DFT results

Formula, Space group, Case, Theory, Result, experiment
S₂Ta, "C2/m, monoclinic", -, optB86b-vdW, D_calc 7.06 g cm⁻³; energy relative to the most stable decomposition products 17 meV per atom; N(EF) 0.34 per eV per atom, "S2Ta (trigonal): density 7.16 g/cm³ (powder, x-ray diffraction)"
InLuZn₂, "Fm3̄m, cubic", -, r2SCAN, D_calc 9.15 g cm⁻³; energy relative to the most stable decomposition products 152 meV per atom; crystal binding energy relative to isolated atoms 2.67 eV per atom; N(EF) 0.19 per eV per atom, -
KO₆TaW, "R3m, rhombohedral", -, r2SCAN, D_calc 6.93 g cm⁻³; crystal binding energy relative to isolated atoms 6.39 eV per atom, -
CsF₁₃Sb₄, "I4̄, tetragonal", -, r2SCAN, D_calc 4.59 g cm⁻³; energy relative to the most stable decomposition products -6 meV per atom; crystal binding energy relative to isolated atoms 3.83 eV per atom, -
BiNbO4, P2/c, -, r2SCAN, D_calc 7.66 g cm⁻³; crystal binding energy relative to isolated atoms 5.63 eV per atom, BiNbO4 (phase not stated): density 7.297 g/cm³ (from XRD lattice parameters)
NaCl-type CaSe, -, -, r2SCAN, D_calc 3.79 g cm⁻³; energy relative to the most stable decomposition products -388 meV per atom; crystal binding energy relative to isolated atoms 4.64 eV per atom, "density 3.8 g/cm³, cohesive energy 4.01 eV per atom"
Ca₂HfO₆Ti, "R3, rhombohedral", spin-unpolarized, r2SCAN, D_calc 5.50 g cm⁻³; crystal binding energy relative to isolated atoms 6.75 eV per atom, -
Li₂PtSb, "F4̄3m, cubic", -, r2SCAN, D_calc 8.75 g cm⁻³; energy relative to the most stable decomposition products -20 meV per atom; crystal binding energy relative to isolated atoms 3.58 eV per atom; N(EF) 0.30 per eV per atom, -
AgMg₂Sr, "Cmcm, orthorhombic", -, r2SCAN, D_calc 3.74 g cm⁻³; energy relative to the most stable decomposition products -4 meV per atom; crystal binding energy relative to isolated atoms 2.22 eV per atom; N(EF) 0.52 per eV per atom, -
Cl₂GaH₂P, "Imm2, orthorhombic", -, r²SCAN+D4, D_calc 2.42 g cm⁻³; energy relative to the most stable decomposition products -39 meV per atom, -
B₄FeSc, "Cmmm, orthorhombic", -, r2SCAN, D_calc 4.66 g cm⁻³; crystal binding energy relative to isolated atoms 6.21 eV per atom; N(EF) 0.25 per eV per atom, -
AsRhS, "Pca2₁, orthorhombic", -, r2SCAN, D_calc 7.11 g cm⁻³; energy relative to the most stable decomposition products -176 meV per atom; crystal binding energy relative to isolated atoms 4.50 eV per atom, "AsRhS (pyrite-type derivative): density 7.22 g/cm³ (298 K, X-ray density)"
alpha-BaCu₂Se₂, -, -, r2SCAN, D_calc 6.47 g cm⁻³; energy relative to the most stable decomposition products 1 meV per atom; crystal binding energy relative to isolated atoms 4.03 eV per atom, -
PtS₂Tl₂, "Cmc2₁, orthorhombic", -, r²SCAN+rVV10, D_calc 9.10 g cm⁻³; energy relative to the most stable decomposition products 46 meV per atom; crystal binding energy relative to isolated atoms 3.82 eV per atom, -
AsHg₂I₂Li, "I4̄2d, tetragonal", -, r²SCAN+rVV10, D_calc 6.34 g cm⁻³; energy relative to the most stable decomposition products 9 meV per atom; crystal binding energy relative to isolated atoms 2.07 eV per atom, -
LaPd2Si2, I4/mmm, -, r2SCAN, D_calc 7.41 g cm⁻³; energy relative to the most stable decomposition products -44 meV per atom; crystal binding energy relative to isolated atoms 5.25 eV per atom; N(EF) 0.46 per eV per atom, -
B₂Re₅SiW₂, "P4/mbm, tetragonal", -, r2SCAN, D_calc 17.57 g cm⁻³; crystal binding energy relative to isolated atoms 7.27 eV per atom; N(EF) 0.52 per eV per atom, -
CaLa2H4O2, Imm2, -, r2SCAN, D_calc 4.40 g cm⁻³; crystal binding energy relative to isolated atoms 4.58 eV per atom, -
Ag₂Cl₄KNa, "Cmmm, orthorhombic", -, r2SCAN, D_calc 3.74 g cm⁻³; energy relative to the most stable decomposition products 29 meV per atom; crystal binding energy relative to isolated atoms 2.98 eV per atom, -
BrCdCl, "Pnma, orthorhombic", -, r2SCAN, D_calc 4.45 g cm⁻³; energy relative to the most stable decomposition products 23 meV per atom; crystal binding energy relative to isolated atoms 2.43 eV per atom, -
AlGe₂LiRh₄, "R3̄m, rhombohedral", -, r2SCAN, D_calc 9.35 g cm⁻³; crystal binding energy relative to isolated atoms 5.07 eV per atom; N(EF) 0.266 per eV per atom, -
As₂CdK₅, "P3̄m1, trigonal", -, r²SCAN+rVV10, D_calc 2.25 g cm⁻³; energy relative to the most stable decomposition products 44 meV per atom; crystal binding energy relative to isolated atoms 1.94 eV per atom; N(EF) 0.24 per eV per atom, -
HLiO, "I4̄2d, tetragonal", -, r2SCAN, D_calc 1.79 g cm⁻³; crystal binding energy relative to isolated atoms 3.82 eV per atom, "HLiO (P4/nmm): density 1425 kg/m³ (solid near melting temperature), cohesive energy 266.48 kcal/mol (single crystal, atomization enthalpy at 298.15 K)"
Lu₂NiSn₆, "Cmmm, orthorhombic", spin-unpolarized, r²SCAN+rVV10, D_calc 9.00 g cm⁻³; crystal binding energy relative to isolated atoms 4.32 eV per atom; N(EF) 0.304 per eV per atom, -
AlBO₄Sr, "Pccn, orthorhombic", -, r2SCAN, D_calc 3.16 g cm⁻³; energy relative to the most stable decomposition products 2 meV per atom; crystal binding energy relative to isolated atoms 6.41 eV per atom, -
CuNa₂S₄V, "P4̄2m, tetragonal", -, r²SCAN+rVV10, D_calc 1.96 g cm⁻³; crystal binding energy relative to isolated atoms 3.94 eV per atom, -
BaF₆Pb, "Cmme, orthorhombic", -, r²SCAN+rVV10, D_calc 6.34 g cm⁻³; energy relative to the most stable decomposition products 21 meV per atom; crystal binding energy relative to isolated atoms 4.32 eV per atom, -
Ta4N5, I4/m, -, r2SCAN, D_calc 13.12 g cm⁻³; energy relative to the most stable decomposition products 52 meV per atom; crystal binding energy relative to isolated atoms 7.47 eV per atom; N(EF) 0.16 per eV per atom, -
BrCu₂I, "P3m1, trigonal", -, r²SCAN+D4, D_calc 5.71 g cm⁻³; energy relative to the most stable decomposition products 42 meV per atom, -
CdLi₂Rb₄Te₄, "Amm2, orthorhombic", -, r²SCAN+rVV10, D_calc 3.99 g cm⁻³; crystal binding energy relative to isolated atoms 2.70 eV per atom, -
Mg₃PdPt₂, "P4/mmm, tetragonal", -, r2SCAN, D_calc 10.16 g cm⁻³; energy relative to the most stable decomposition products 3 meV per atom; crystal binding energy relative to isolated atoms 4.28 eV per atom; N(EF) 0.20 per eV per atom, -
F₇LaPbSr, "Imm2, orthorhombic", -, r2SCAN, D_calc 6.28 g cm⁻³; crystal binding energy relative to isolated atoms 5.27 eV per atom, -